{"compound": "orthorhombic Fe2CoNi", "space_group": "Pmmm", "method": "DFT-PBEsol", "remark": "without LO-TO splitting", "highest zone-center phonon frequency [cm-1]": 313}
{"compound": "rhombohedral PdNiCu2(11-20) surface", "space_group": "R-3m", "system": "3.9-Å-thick slab", "method": "HSEsol", "remark": "doubtful", "work function [eV]": 4.5}
{"compound": "monoclinic Y2Cr2CSi2(100) surface", "space_group": "C2/m", "system": "8.5-Å-thick slab", "method": "DFT-r2SCAN", "work function [eV]": 3.7}
{"compound": "tetragonal Cs2TeCl4Br2(100) surface", "space_group": "I4/mmm", "system": "15.1-Å-thick slab", "method": "DFT-PBEsol", "surface energy [J/m2]": 0.1}
{"compound": "wurtzite InN", "space_group": "P63mc", "system": "Cr_In, 1 out of 24", "method": "PBEsol+DMFT", "largest lasting moment of a d shell in the paramagnet [μB]": 2.042, "largest instantaneous moment of a d shell [μB]": 2.443}
{"compound": "CaRuB", "space_group": "P4/nmm", "method": "DFT-PBEsol", "remark": "doubtful", "elastic constant C11 [GPa]": 142.4, "elastic constant C12 [GPa]": 38.46, "Poisson's ratio (Hill average)": 0.205}
{"compound": "tetragonal NbRhAl2", "space_group": "P4/mmm", "method": "DFT-PBEsol", "elastic Debye temperature [K]": 478.3}
{"compound": "Sc5TiRu6", "space_group": "Cmmm", "system": "neutral Ru vacancy (next to 6 Ru, 6 Sc and 2 Ti), 36-atom cell, from the pure elements", "method": "DFT-PBEsol", "formation energy [eV]": 1.5}
{"compound": "trigonal Li2TiN2(11-20) surface", "space_group": "P-3m1", "system": "9.1-Å-thick slab", "method": "HSE12s", "remark": "doubtful: it includes the strain energy of another functional's geometry", "surface energy [J/m2]": 1.7}
{"compound": "monoclinic Fe5Pb", "space_group": "P2/m", "method": "MACE-MPA-0 (machine-learned potential)", "volume [Å³/atom]": 14}
{"compound": "chalcopyrite CuAlSe2", "system": "Ir_Cu, 1 out of 10", "method": "r2SCAN+D3(BJ)-ATM", "net spin moment of the cell [μB]": 2, "largest spin moment on one atom [μB]": 1.082}
{"compound": "monoclinic TaW2MoAs6", "space_group": "Cm", "system": "Ta_W^× (6-fold site), 30-atom supercell, referenced to the pure elements", "method": "rev-vdW-DF2", "remark": "doubtful: it includes the strain energy of another functional's geometry", "formation energy [eV]": -0.6}